| formula | space group | system | method | remark | result |
|---|---|---|---|---|---|
| substitutional silicon defect (Si_C) near the SiO$_{2}$-on-SiC interface (4H polytype, (1$\bar{1}$00) plane) | - | 2.1 Å into the 4H-SiC from interface 2, at a site bonded to 4 Si, Fermi level at the VBM of 4H-SiC, against Si and graphite | r2SCAN meta-GGA | one site in one model; not checked against measurements | formation energy (charge +1) 4.39 eV; formation energy (charge 0) 4.48 eV |
| ruthenium metal (Ru) | P6$_{3}$/mmc, hexagonal | suspended (10$\bar{1}$0)-oriented film, 1.17 nm in thickness,, 10-atomic-layer film at 300 K, current flow parallel to [1$\bar{2}$10], two Ru-terminated surfaces with a first interlayer distance of 0.78 Å as cleaved, 8.7 Cl adatoms per nm² in an ordered array on the upper one | r2SCAN meta-GGA | not checked against measurements; magnetic here, unlike the bulk, perhaps spuriously; functionals differ widely on its moments; the adsorbed atoms are so close that they probably repel and overlap | ballistic conductance per width (Fermi level shifted by -0.2 eV) 19.0 G₀/nm; ballistic conductance per width (Fermi level shifted by -0.1 eV) 18.5 G₀/nm; ballistic conductance per width (Fermi level shifted by +0.1 eV) 19.8 G₀/nm; ballistic conductance per width (Fermi level shifted by +0.2 eV) 19.8 G₀/nm |